Calculated properties

According to PET-OMAD-S (machine-learned potential), scandium phosphate (ScPO$_4$) (space group I$\bar{4}$) (+0.8% biaxial strain in the (001) plane) has a softest optical mode frequency at q = 0 (negative if unstable) of 44.69 cm-1.